Calculated properties

a free-standing ZrO2 slab (parent phase: polar orthorhombic Pca21, orientation: (101), cation layers: 8) (polar axis c, with 3 × (O replaced by 2 F) on each face per 37 Å² cell) was studied in r2SCAN+rVV10 (remark: not checked against measurements; includes the effect of the field from its faces' net charge; it may have no barrier to the lower form; only metastable), where its excess stress per face along the cell's 5.06 Å edge (positive if tensile) equals -0.55 N/m, its excess stress per face perpendicular to the cell's 5.06 Å edge (positive if tensile) equals -1.53 N/m and its magnitude of the shear excess stress per face along the cell's 5.06 Å edge equals 0.46 N/m.